First-principles data

[ωB97M-V//ωB97X-D3(BJ)] the gas-phase dissociation VH(OEt)3 → VH(OEt)2 + OEt (remark: not checked against measurements; a structure keeps a stray imaginary mode): bond dissociation energy at 0 K = 3.20 eV
[HSE06 on r2SCAN geometries] underdense amorphous InGaZnO4 of density 5.53 g/cm³, Ga atom (neighbours O at 1.80, 1.82 and 1.86 Å; H at 1.69 Å; nearest metal Ga at 3.15 Å; 1.69 Å from the defect) at an O vacancy with one H 3.2 Å away (charge -1; as H on metal; the missing O was bonded to 3 In and 1 Ga; the metals nearest to the vacant site are Zn at 1.4 Å, In at 1.8 Å, In at 2.3 Å, Ga at 3.0 Å and Ga at 3.5 Å) (remark: such values missed their lab check; a learned potential made the glass; metals trap two of the electrons, and in HSE06 such forms are almost never as stable as charge +1; includes a lasting rearrangement of the glass): ⁷¹Ga quadrupolar coupling constant C_Q = -21.5 MHz, asymmetry parameter of the nuclear quadrupole interaction = 0.78